First-principles data

Formula, Space group, Case, Theory, Remark, Result
MgPd6Al, "P4/mmm, No. 123", -, PET-OMAD-S (machine-learned potential), without LO-TO splitting, ω_max(Γ) 255 cm-1
Mn2Fe3Pt3, R-3m, -, DFT-r2SCAN, not the ground state, formation energy per atom -0.19 eV atom⁻¹
FeCu4S5, "I-4, No. 82", -, DFT-PBEsol, -, formation energy per atom -0.30 eV atom⁻¹
La2NiSb, "Pnma, No. 62", -, DFT-r2SCAN, -, density of electronic states g(E) within roughly 0.4 eV on either side of the Fermi level 0.735 states/eV per atom; arithmetic mean of the Voigt and Reuss shear moduli 27.58 GPa; Hill-averaged Young's modulus 71.12 GPa; Hill-averaged Poisson ratio 0.289; aggregate compressional wave velocity V_P 3.692 km/s; v_t (polycrystal) 2.010 km/s
PdAu4, "Immm, No. 71", -, EAM (force field), without LO-TO splitting, ω_max(Γ) 145 cm-1
Ca2FeN2, "C2/m, No. 12", -, DFT (LDA), "not the ground state; doubtful: the average over energy may be far from the value at the Fermi level itself, and can even change the other way", density of electronic states g(E) within roughly 0.2 eV on either side of the Fermi level 0.416 states/eV per atom
Al4Pb, "P-3m1, No. 164", -, r2SCAN-L, -, volume per atom 20.0 Å3/atom
Cu3Ag, "P63/mmc, No. 194", -, EAM (force field), -, arithmetic mean of the Voigt and Reuss shear moduli 16.80 GPa; Hill-averaged Young's modulus 47.99 GPa; single-crystal elastic constant C11 121.1 GPa; single-crystal elastic constant C12 107.1 GPa; single-crystal elastic constant C13 86.10 GPa; single-crystal elastic constant C33 216.3 GPa
Hf3Br2Cl4, "P3m1, No. 156", -, rev-vdW-DF2, -, volume per atom 22.4 Å3/atom
Ga7N2P5, "I-4m2, No. 119", +1.5% uniaxial strain along [001], DFT-r2SCAN, -, strain averaged over the two transverse directions -0.448 %
FeCoAs, "P-62m, No. 189", -, DFT-PBEsol, -, volume per atom 11.8 Å3/atom
FePd8Cu2, C2/m, +2% biaxial strain in the (001) plane, DFT-r2SCAN, -, net magnetic moment μ 0.51 μ_B/atom